PBEsol gives Pt substituting for Ni (site 1 of 2) in MgNi2IrO6 [R3] (1 in 8) (remark: doubtful) a substitution energy of 1.4 eV.